BaGaAlS4 (barium gallium aluminum sulfide) in #125, neutral interstitial Ga, 28 atoms per supercell
functional: DFT (PBEsol)
remark: doubtful: the moment doesn't fit the electron count, so bands are partly filled on this k-mesh
net spin moment of the cell: 0.595 μB
largest spin moment on one atom: 0.087 μB

LaRuNiAs2 in P4/nmm
functional: PET-OMat-S (machine-learned potential)
volume: 17.8 Å³ per atom

BaCaCoN2 (barium calcium cobalt nitride) in #12
functional: WC
density of states within about 0.4 eV of the Fermi level: 0.594 states/eV per atom
spin polarisation near the Fermi level: -42.60 %
largest spin moment on one atom: 0.852 μB

intermetallic AgCu2 in #164, (11-20) face, d_slab = 4.0 Å
functional: DFT (r2SCAN)
surface energy: 1.34 J/m²

intermetallic TiCu8 in #139, Ag replacing Cu (next to 10 Cu and 2 Ti), sublattice concentration 1/24
functional: hybrid DFT (HSE06)
remark: doubtful: it includes the strain energy of another functional's geometry
substitution energy: 0.40 eV

CrWN2 (chromium tungsten nitride) in #160, (11-20) face, d_slab = 4.3 Å
functional: hybrid DFT (HSE06)
remark: not the ground state; doubtful: it includes the strain energy of another functional's geometry
surface energy: 2.36 J/m²

chalcopyrite magnesium silicon arsenide in #122, Y replacing Mg, sublattice concentration 1/16
functional: DFT (PBEsol)
substitution energy: 0.35 eV

Mo4S7Se in #156, neutral Mo monovacancy (site 4 of 4), 36 atoms per supercell
functional: rev-vdW-DF2
remark: doubtful: the moment doesn't fit the electron count, so bands are partly filled on this k-mesh
net spin moment of the cell: 1.357 μB
largest spin moment on one atom: 0.131 μB